With HSE06 on r²SCAN geometries, we obtain for P-4m2 Si₃Ge with 7.5×10²⁰ Mn atoms/cm³ occupying 6.25% of the Ge positions (ordered alloy, neutral dopants in a periodic supercell, undoped r2SCAN lattice parameters, without SOC) (remark: not checked against measurements; unreliable, as the coarse k-mesh may polarize the carriers falsely; its carriers are neither clearly free nor bound) a total magnetic moment per dopant of 3 μB, a Mn magnetic moment of 3.83 μB and a local magnetic moment on the neighbors of Mn of -0.40 μB.
Calculations on the gas-phase abstraction Si(CH3)3(N(CH3)2) + NH2 → Si(CH2)(CH3)2(N(CH3)2) + NH3 with PBE0-D3(BJ)//ωB97X-D3(BJ) (remark: the same calculation in ωB97M-V missed its lab check on activation energies) yield an enthalpy of activation at 298 K (doublet pathway, from separated reactants) of 14.0 kJ/mol.
Calculations on ZrN (space group Fm3̄m, no. 225) (tensile axis ∥ [210], all other σij = 0) with r2SCAN yield a true stress at 1% elongation of 3.88 GPa, a true stress at 2.5% elongation of 9.31 GPa, a true stress at 5% elongation of 17.3 GPa, a true stress at 7.5% elongation of 23.4 GPa, a true stress at 10% elongation of 27.9 GPa and a true stress at 12.5% elongation of 30.9 GPa.
With RPBE//rev-vdW-DF2, we obtain for the surface reaction Ni(PF₃)₄(ads) → Ni(PF₃)₃(ads) + PF₃(ads) on Al/Ni-terminated NiAl(110) with preadsorbed Ni at a coverage of 21.9 nm⁻² (1.64 nm² surface supercell) (remark: may include the slab's own magnetism; the program warned about an electronic state; only an estimate, as no saddle converged; further bonds break past the saddle; the reactant is unbound in this method, so this means little) an activation barrier relative to the adsorbed reactant of 1.39 eV.
Calculations on La-site Ge (Ge(La)) in hexagonal La₂O₃ (space group P3̄m1, no. 164) (μ_tot(q = -2) = 1 μB, μ_tot(q = -3) = 0 μB) with DD-r²SCAN (remark: one charge is never the lowest (negative U); it has rearranged away from the named sites) yield a generalized coordinate change ΔQ, charge states -2/-3 of 3.61 amu^½ Å and a maximum atomic displacement between charge states -2 and -3 of 0.20 Å.
With harmonic transition-state theory on rev-vdW-DF2, we obtain for the reaction Ni(Me-amd)* + H* → Ni* + HMe-amd* on Ni/Si-terminated NiSi(010) (axes b < a < c) (HMe-amd: N,N'-dimethylacetamidine, Me-amd: N,N'-dimethylacetamidinate) (remark: this method missed its lab check on barriers; the saddle is only one stage's, and another may be higher; DFT didn't follow the whole path) a 200 °C forward rate constant per site at unit coverages, log10(k/s⁻¹) of 0.8, a 300 °C forward rate constant per site at unit coverages, log10(k/s⁻¹) of 3.0, a 400 °C forward rate constant per site at unit coverages, log10(k/s⁻¹) of 4.5 and a log10 of the reverse rate constant in s⁻¹ at 300 °C, per site at unit coverages of 6.5.
Calculations on Zn2SnO4 (P4122) with Ge on 3.12% of the Zn sites (7.7×10²⁰ cm⁻³) (periodic array of neutral dopants, site beside 6 O, at the undoped r2SCAN lattice, site symmetry 2, no spin-orbit coupling) with LAK on r²SCAN geometries (remark: the same calculation in HSE06 missed its lab check; another form is close in energy, and other methods may prefer it) yield an electron Drude effective mass of 0.462 m₀ and an intraband plasma frequency of 2.14 eV.
Calculations on the reaction Pt(MeCp)(CH3)3(g) + 41/2 O3(g) → Pt(s) + 9 CO2(g) + 11/2 H2(g) + 41/2 O2(g) + 5/2 H2O(g) with ωB97M-V with measured sublimation enthalpies (remark: this method missed its lab check) yield a heat of reaction at 298 K (ΔH) of -82.98 eV.
With optB86b-vdW on r²SCAN geometries, we obtain for Ir migration by the vacancy mechanism in Ni2Al3 (space group P-3m1) (on Ni's site, paired with a vacancy of Ni) (remark: not checked against measurements) a binding energy of the solute–vacancy pair (positive values mean binding) of 0.08 eV.
With r²SCAN+rVV10, we obtain for the reaction Si-O + HF → Si-F + H-O of one molecule with one Si-O bond in CaMgSi₂O₆ in non-crystalline form (at one 1.6 Å bond between the attacked Si (bonded to 4 O) and the leaving O (bonded to 1 Si and 2 Ca, at 94° and 134° to the bond), selected for its low transition state) (remark: this method missed its lab check on reaction energies; a learned potential made the glass; other bonds change too; the search is unsure in glasses with a metal; the attacked bond doesn't fully break) a G(products) − G(reactants) at 25 °C with each gas at 1 bar of -0.02 eV, a G(products) − G(reactants) at 400 °C with each gas at 1 bar of 0.57 eV and a G(products) − G(reactants) at 900 °C with each gas at 1 bar of 1.33 eV.
With r²SCAN+rVV10, we obtain for a gain peak (mostly the Si-H stretch of SiH bonded to three Si; the lower in wavenumber of 2 such) in the infrared difference spectrum (after less before, reacting groups only, field normal to the surface, 20 cm-1 line width) of the step SiCl4(g) → SiCl3* + Cl* (at two bonded surface atoms (bare Si and bare Si)) on otherwise H-covered Si(110) (1.3 nm² cell) (remark: not checked against measurements; the product may have lower forms) an increase in infrared intensity per cell (equivalent single line of the same height) of 11 km/mol.
With PBEsol on HSE06 geometries, we obtain for F on O's site next to Y on Zr's site in monoclinic ZrO2 (space group P21/c) (charge +1, spin 1/2, on the O site with 3 Zr at a mean 2.09 Å, about C1 symmetry, nucleus: Zr with 7 O at 2.06 to 2.27 Å, 4.3 Å from the atom with the most spin) (remark: the isotropic part lacks core polarization) a ⁹¹Zr dipolar hyperfine term T (A∥ = a_iso + 2T) of -0.45 MHz.
With TASK on r²SCAN geometries, we obtain for W_Zn-doped MgZnO₂ (Pmc21) at 12.5% site fraction, 2.6×10²¹ W/cm³ (ordered alloy host, neutral dopants in a periodic supercell, lattice fixed at undoped r2SCAN values, Cs site, without spin-orbit coupling) (remark: not checked against measurements; the host is distorted throughout the cell; another form is close in energy, and other methods may prefer it; the conduction band edge is ill-defined) a ΔE on doping of the lowest split CBM level (minority spin) of -2.396 eV, a weight of the conduction band minimum (CBM) state in its lowest split level, minority spin of 24 %, an energy of the second-lowest minority-spin CBM-derived level relative to the undoped CBM of 1.130 eV and a spectral weight of the second-lowest-energy component of the split conduction band minimum in the minority-spin channel of 48 %.
Calculations on an O atom (neighbours Ga at 1.86 Å (which has 4 O), Zn at 1.96 Å (5 O), In at 2.22 Å (6 O), In at 2.30 Å (5 O); 1.55 Å from the defect) at an O vacancy (charge +2; the missing O was bonded to 3 In and 1 Zn; nearest metals In at 1.8 Å, Zn at 2.2 Å, In at 2.4 Å, In at 2.6 Å and Zn at 3.3 Å) in amorphous InGaZnO₄ generated with a cooling rate of 270 K/ps (spectral broadening 1 eV, measured ZnO peak used as the energy calibration standard) with r²SCAN with a full core hole (remark: not checked against measurements; a learned potential made the glass; includes a lasting rearrangement of the glass) yield a cross section at the 1st of 2 maxima in the O K-edge NEXAFS spectrum of 1.23 Mb and an O K-edge XANES peak height (absolute cross section, 2nd of 2 peaks) of 0.50 Mb.
Calculations on a Ga atom (neighbours O at 1.81, 1.84, 1.85 and 1.88 Å; nearest metal Ga at 2.99 Å; 2.52 Å from the defect) at interstitial H (charge +1; as a hydroxyl; nearest metals Ga at 2.3 Å, Ga at 2.5 Å, Ga at 2.7 Å, In at 2.9 Å and In at 3.1 Å) in amorphous In-Ga oxide (In:Ga = 1:5) with LAK on r²SCAN geometries (remark: such values missed their lab check; a learned potential made the glass) yield a ⁷¹Ga quadrupolar coupling constant C_Q of 19.7 MHz and an EFG tensor asymmetry of 0.47.
Calculations on a surface Rh atom (bonded to H and 9 Rh; level with the adsorbate-free surface's top heavy atom; one of 3 alike) beside the adsorbed product of the step H2O → OH* + H* (H2O dissociates at a bond to H) on bare Rh(111) surface (θ = 1.01 nm⁻²) with r²SCAN ΔSCF on r²SCAN+rVV10 geometries (remark: the product may have lower forms) yield an EB(Rh 3d5/2) (EF = 0, calibrated to one experimental line) of 306.82 eV, a Rh 3d5/2 core-level shift with respect to the substrate line of -0.40 eV, an initial-state contribution to the Rh 3d5/2 core-level shift relative to the substrate peak of -0.45 eV and a Rh 3d5/2 final-state shift vs. the substrate line of 0.05 eV.
With HSE06, we obtain for Ga-site Nb (Nb(Ga)) in ordered Ga₀.₈₇₅Al₀.₁₂₅As (space group F4̄3m, no. 216) (alloy with ordered site occupancy, 4a crystallographic site with 4 adjacent arsenic atoms, 2.46 Å away on average) a ZPL of the conduction-band-to-defect transition (initial charge state +1) of 1.15 eV, a relaxation energy for electron capture in charge state +1 of 0.11 eV, a mean energy of the phonons coupled to electron capture by a center of charge +1 of 27 meV, a Huang–Rhys factor (lower bound) for electron capture in the +1 charge state of 4.0, a classical energy barrier to non-radiative electron capture by the defect in charge state +1 of 2.48 eV and a PL peak position for radiative electron capture by the +1 charge state of 1.04 eV.
With r²SCAN+rVV10, we obtain for an individual iridium adatom on the surface of monolayer 1T-SnS₂ (remark: this method missed its lab check on barriers) an adatom migration barrier for hopping in the most favourable direction of 2.419 eV.
Calculations on the vacancy-Hf pair (V(Ge)–Hf(Ge)) in hexagonal GeO₂ (charge -1, spin 1/2, about C1 symmetry, nucleus: Hf with 6 O at 1.97 to 2.57 Å, part of the defect, 2.57 Å from the atom with the most spin) with DD-PBE0 on HSE06 geometries yield a N↑ − N↓ in the atom's Voronoi cell of -0.004 electrons.
Calculations on interstitial indium near the interface between amorphous HfO₂ and the underlying amorphous In₃GaZn₂O₈ (1.0 Å into the amorphous HfO2 from interface 1, bonded to 4 O at charge +3, bonded to 1 In + 3 O at charge +1, Fermi level at the VBM of amorphous In3GaZn2O8, against tetragonal In) with r2SCAN (remark: one site in one model; includes a wider rearrangement of the stack; not checked against measurements) yield an E_form(q = +1) of -1.40 eV.
Calculations on MoH2Cp2 adsorbed on Si-terminated tetragonal MoSi2(112) precovered with 4.8 I per nm² (1.65 nm² surface supercell) with rev-vdW-DF2 (remark: the surface itself rearranges; the layer rearranges into a higher form than its reference, and a lower one may exist) yield a Bader net charge Q_ads of 0.51 e, a work function shift upon adsorption of -1.41 eV and a top harmonic vibrational frequency of the adsorbed species of 3153 1/cm.
Calculations on Sc-site Ir (Ir(Sc)) in ordered Sc₀.₁₂₅Al₀.₈₇₅N (space group Cm, no. 8) (atomically ordered alloy) with DD-RSH-CAM (remark: a charge may not be stable) yield a lowest stable charge state q of -4 e.
With r2SCAN, we obtain for an O atom (bonded to 3 Ga; 2.55 Å from the defect) at an O vacancy holding one H (charge -1; as H on metal; the missing O was bonded to 2 Ga and 1 Zn; nearest metals Zn at 1.8 Å, Ga at 1.8 Å, Ga at 2.4 Å, Ga at 3.0 Å and Ga at 3.2 Å) in gallium zinc oxide (amorphous, 2 Ga per 1 Zn) (remark: such values missed their lab check; a learned potential made the glass; it may ionize in a larger cell; metals trap two of the electrons) a ¹⁷O QCC (C_Q) of 4.09 MHz and an EFG tensor asymmetry of 0.79.
Calculations on an O atom (of a hydroxyl; neighbours Ga at 1.96 Å (which has 5 O), In at 2.26 Å (6 O), In at 2.26 Å (6 O); H at 1.004 Å; 1.0 Å from the defect) at interstitial H (charge +1; as a hydroxyl; nearest metals Ga at 2.5 Å, Ga at 2.5 Å, Zn at 2.6 Å, In at 2.7 Å and In at 2.7 Å) in amorphous In-Ga-Zn oxide (In:Ga:Zn = 2:1:2) with r²SCAN with a full core hole (remark: such values missed their lab check; a learned potential made the glass; includes a lasting rearrangement of the glass) yield an O K-edge onset energy relative to that of the same atom in the defect-free cell of 2.19 eV and a defect-induced shift of the same atom's O K-edge absorption centroid of 1.18 eV.